Within r²SCAN+D4, Pt$_3$Te (R-3) is found to have a formation energy of 0.00 eV per atom.

Within LDA, Sc$_4$Hf$_{11}$NbN$_{16}$ (P4/mmm) is found to have a formation energy of -2.17 eV per atom.

Within HSE06, FeTi$_3$TaO$_{10}$ (Imma) is found to have a formation energy of -2.88 eV per atom.

Within r²SCAN+rVV10, Ca3BiI3 (P21/m) is found to have a formation energy of -1.58 eV per atom.

HfPd$_2$Pt$_6$ (Immm) was studied in r2SCAN, where its formation energy equals -0.54 eV per atom.

Within r2SCAN, Th2Pa2O9 (P-3m1) is found to have a formation energy of -4.00 eV per atom.

Within r²SCAN+rVV10, Cs$_2$(S$_7$O$_{22}$)(SO$_3$) (P1) is found to have a formation energy of -1.39 eV per atom.

Li$_3$B$_3$Te$_2$O$_{12}$ (Ia-3d) was studied in r2SCAN, where its formation energy equals -1.86 eV per atom.

Within PBEsol, B20 CoSi is found to have a formation energy of -0.73 eV per atom. Experiment gives it a formation enthalpy of -24 kcal/mol (FeSi type).

Ni$_2$Mn$_2$Th$_5$N$_9$ (Immm) was studied in r²SCAN+rVV10, where its formation energy equals -1.43 eV per atom.

TeF$_6$ (R-3) was studied in r²SCAN+rVV10, where its formation energy equals -2.26 eV per atom.

Within r2SCAN, TaAs (I4$_1$md) is found to have a formation energy of -0.64 eV per atom.

Within r²SCAN+U+rVV10, CuGeO3 (C2/m) is found to have a formation energy of -1.44 eV per atom.

Hg$_3$(BF$_4$)$_2$S$_2$ (I-4) was studied in HSE06+D3, where its formation energy equals -1.90 eV per atom.

Hf$_5$Sn$_2$B$_8$ (P-6m2) was studied in PBEsol, where its formation energy equals -0.91 eV per atom.

BaLaAlHfO6 (F-43m) was studied in HSEsol, where its formation energy equals -3.46 eV per atom.

Nd$_3$CuO (Cmcm) was studied in r2SCAN, where its formation energy equals -1.26 eV per atom.

Within r2SCAN, ordered In$_{0.25}$Al$_{0.75}$Sb (Pmn2$_1$) is found to have a formation energy of -0.26 eV per atom.

Tl$_2$Sc$_6$Sb$_3$Te$_6$ (P6$_3$/mcm) was studied in r2SCAN, where its formation energy equals -1.12 eV per atom.

Within r2SCAN, InTaO$_3$ (Pm-3m) is found to have a formation energy of -2.29 eV per atom.

Mg2CdSeS2 (Cmc21) was studied in HSEsol, where its formation energy equals -1.27 eV per atom.

Be$_2$SiC$_2$ (P4$_2$/nmc) was studied in r2SCAN, where its formation energy equals -0.11 eV per atom.

Pd9Zn8Si2 (P4/mmm) was studied in r2SCAN, where its formation energy equals -0.53 eV per atom.

Within r2SCAN, Na2BiNbO6 (R-3) is found to have a formation energy of -2.00 eV per atom.